First-principles data

| compound | space group | case | method | remark | result |
|---|---|---|---|---|---|
| wurtzite GaN | - | N–Fe complex (Nᵢ–Fe_Ga), total magnetization (μB): 4 for q = +2, 3 for q = +1 | DD-r²SCAN | may be a broken-symmetry spin state; such values missed their lab check | vertical emission energy for radiative electron capture at charge state +2 2.09 eV; vertical photoionization energy for hole emission from charge state +2 1.60 eV |
| HfZrO4 | Pc | W on Hf's site next to interstitial H, net spin 2 μB at charge -1 and 1 μB at charge -2, in a metastable form at charge -1 | HISS | the host also self-traps holes; such values missed their lab check | photon energy of vertical emission on hole capture at charge -2, if radiative 4.00 eV |
| monoclinic HfO2 | P21/c | interstitial W, net spin 0 μB at charge +2 and 1 μB at charge +1 | HISS | the host also self-traps holes; such values missed their lab check | photon energy of vertical emission on hole capture at charge +1, if radiative 3.24 eV; vertical photoionization energy for hole emission from charge state +2 6.07 eV |
| α-Al₂O₃ | - | Al-site vanadium, total magnetization (μB): 2 for q = 0, 3 for q = -1 | DD-r²SCAN | such values missed their lab check | vertical emission energy for radiative electron capture at charge state 0 3.01 eV; vertical photoionization energy for electron emission from charge state -1 5.47 eV; photon energy of vertical emission on hole capture at charge -1, if radiative 4.68 eV; vertical photoionization energy for hole emission from charge state 0 7.14 eV |